Computed values

compound & symmetry & system & theory & remark & result \\
\hline
tetragonal Fe6GaGe & P4/mmm & +3% (001) biaxial strain, out-of-plane dimension fixed & PBEsol+DMFT & - & largest paramagnetic-state d-shell local moment at long times 1.956 Bohr magnetons; highest instantaneous on-site magnetic moment of the d electrons 2.415 Bohr magnetons \\
trigonal Al5In3N7P & P3m1 & - & PET-OMAD-S (machine-learned potential) & - & formation energy per atom -0.72 eV atom⁻¹ \\
hexagonal AsMnNb & P-62m & - & SevenNet-0 (machine-learned potential) & not the ground state & V/N 14.5 Å³ per atom \\
orthorhombic Cu3In2Sb & Amm2 & - & SevenNet-0 (machine-learned potential) & - & lowest ω_opt(Γ) (< 0 if imaginary) -37.91 cm⁻¹ \\
rhombohedral Na2O6SeZr & R-3 & (0001) biaxial strain, ε = +2% & r2SCAN & - & V/N 11.3 Å³ per atom \\
NpF3 & P63/m & - & PET-OMat-S+D3(BJ) (machine-learned potential) & - & V/N 15.8 Å³ per atom \\
TiCo4Pt & F-43m & -0.5% biaxial strain in the (111) plane & PBEsol & - & total magnetic moment per atom 0.90 μB/atom \\
B8N3As4Sb & P3m1 & - & MACE-MPA-0 (machine-learned potential) & - & lowest ω_opt(Γ) (< 0 if imaginary) -59.15 cm⁻¹ \\
C8H2Cl4O4 & C2/m & at 4.5 GPa & HSE06+BSE & - & Eb (lowest direct exciton) 1.338 eV; energy of the lowest optically active exciton 3.202 eV; n(589 nm) with excitonic effects 2.025 \\
HfZr3STe7 & P3m1 & +1.6% biaxial strain in the (0001) plane, other dimensions held & r2SCAN+D3(BJ) & - & density of states N(E) averaged over approximately EF ± 0.4 eV 0.226 states/eV per atom; total energy per atom referenced to zero strain 4.751 meV/atom; half-trace of the in-plane stress tensor (compression negative) 1.586 GPa \\
rhombohedral ordered HgSe0.75Te0.25 & R3m & (0001) biaxial strain, ε = -2% & OFR2 & - & total energy per atom referenced to zero strain 6.162 meV/atom; half-trace of the in-plane stress tensor (compression negative) -1.541 GPa \\
trigonal AlAs3Ga2In3Sb3 & P31m & - & r2SCAN & - & formation energy per atom -0.32 eV atom⁻¹ \\
trigonal Ga8HfMn3 & P3m1 & - & TM & - & total magnetic moment per atom 0.88 μB/atom \\
monoclinic O5Pb2Sc2 & C2/m & - & TASK & - & theoretical lowest direct bandgap 3.700 eV \\
LaLiCdAs2 & P3m1 & +1.5% biaxial strain in the (0001) plane & HSE06 & - & V/N 24.4 Å³ per atom \\
monoclinic ordered HfSe1.25S0.75 & Pm & Pm-ordered, unlike-pair fraction 50% & RS-DDH & - & theoretical band gap Eg 1.12 eV \\